TiMo<sub>2</sub>AlC<sub>2</sub> (P6<sub>3</sub>/mmc, hexagonal) | DFT (r2SCAN) | formation energy: -0.52 eV atom⁻¹
Ra<sub>2</sub>ZnMoO<sub>6</sub> (Fm-3m, cubic) | DFT (r2SCAN) | formation energy: -2.50 eV atom⁻¹
tetragonal tungsten silicide | DFT (LDA) | formation energy: -0.44 eV atom⁻¹ [expt.: formation enthalpy -92 kJ/mol (MoSi2-type, C11b, 298 K)]
cubic CuPt₃B (Pm-3m) | DFT (r2SCAN) | formation energy: -0.06 eV atom⁻¹